Computed values

At the RPBE//r2SCAN+rVV10 level, the reaction O-H* + W(NtBu)2(NMe2)2 → O-W(NtBu)(NHtBu)(NMe2)2* (addition across a double bond) on OH-terminated α-cristobalite SiO2(101) with 4.9 OH nm⁻² as single silanols (1.63 nm² supercell) (remark: not checked against measurements) shows an activation barrier (largest rise from a minimum to a saddle) of 0.34 eV, a transition-state energy (relative to the separated reactants) of 0.78 eV, a reverse barrier (largest rise from a minimum to a saddle) of 0.08 eV and an overall barrier (largest rise from any state to a later one) of 0.78 eV.